Computed values

scandium tantalum carbide ScTaC₂ [R3̄m, rhombohedral] by SevenNet-0 (machine-learned potential) → ΔEf -0.8 eV per atom
SnGe2Te3 [P4/mmm] by SevenNet-0 (machine-learned potential) → ΔEf -0.2 eV per atom
SbBN₂ [R3m, rhombohedral] by rev-vdW-DF2 → ΔEf 0.3 eV per atom
Ti₂Se₃Te [P3m1, trigonal] by rev-vdW-DF2 → ΔEf -0.9 eV per atom